Calculated properties

| Formula | Space group | Case | Method | Remark | Result |
|---|---|---|---|---|---|
| PtSi(011) (Si termination, axes b < a < c) with a NH adlayer | - | 1.58 nm² cell | rev-vdW-DF2 | the surface itself rearranges; lies above a mixture of thinner and denser layers in rev-vdW-DF2 | WF at 5.1 per nm² 4.22 eV; Bader net charge per adsorbed species (mean) at 5.1/nm² -1.25 e; WF at 10.8 per nm² 4.75 eV; Bader net charge per adsorbed species (mean) at 10.8/nm² -1.15 e |
| cubic molybdenum | Im-3m, #229 | unsupported (111) film with a thickness of 1.18 nm, made, 13 atomic layers | PBEsol on rescaled r2SCAN geometries | this method missed its lab check on elements' work functions | workfunction ϕ 3.99 eV |
| an adlayer of CH2CHCH2 on Ni/Si-terminated NiSi(111) | - | 1.16 nm² cell | rev-vdW-DF2 | - | WF at 3.5 per nm² 4.01 eV; Bader net charge per adsorbed species (mean) at 3.5/nm² -1.38 e; WF at 5.2 per nm² 4.02 eV; Bader net charge per adsorbed species (mean) at 5.2/nm² -1.20 e |
| an adlayer of OH on N-terminated ε-TaN(10-11) | - | 1.12 nm² cell | rev-vdW-DF2 | the surface itself rearranges; at best metastable in rev-vdW-DF2; a forced packing, past saturation | WF at 14.3 per nm² 4.53 eV; Bader net charge per adsorbed species (mean) at 14.3/nm² -0.54 e |